Calculated properties

| Compound | Symmetry | Functional | Result |
|---|---|---|---|
| WMo | Cmme | LDA | density of states within about 0.2 eV of the Fermi energy 0.562 states/eV per atom; average Fermi velocity 7.484 10⁵ m/s; shear modulus (VRH average) 144.2 GPa; Young's modulus (Voigt–Reuss–Hill average) 375.0 GPa; Poisson's ratio (Hill) 0.300; aggregate compressional wave velocity V_P 5.757 km/s |
| AgAsSe2 | P4/mmm | LDA | density of states within about 0.2 eV of the Fermi energy 0.447 states/eV per atom |